Simulation summary

| Formula | Case | Functional | W–O(ligand carboxyl) bond distance (mean) [Å] | d_avg(W=O) [Å] | d_avg(W–OH) [Å] | Average W–OH₂ bond length [Å] | Number of H-bonds donated to outer-shell waters | Hydrogen-bond number N_HB (donor: outer waters, acceptor: solute) |
|---|---|---|---|---|---|---|---|---|
| WO2(C2H3O2)2(OH)(H2O)⁻ (aq) | octahedral, singlet, ligand bound by 2 carboxyl O; ligand, in any protonation state: acetate | B3LYP-D4/C-PCM with 12 explicit outer waters | 2.130 | 1.746 | 1.911 | 2.255 | 2 | 7 |